Within r2SCAN, Zr5Ru3 (P4/mmm) (-2.25% strain applied along the [110] axis) is found to have a unit cell dimension a of 3.261 Å, a c of 13.91 Å, a crystallographic density Dx of 8.529 g/cm³, a mean nearest-neighbour distance of 2.788 Å, a minimum first-shell distance around Zr of 2.787 Å and a longest center-to-vertex distance in the Zr coordination polyhedron of 3.711 Å.
SnSi4C5 (P3m1) was studied in r2SCAN, where its unit cell dimension a equals 3.175 Å, its c equals 13.08 Å, its crystallographic density Dx equals 4.235 g/cm³ and its mean nearest-neighbour distance equals 1.900 Å.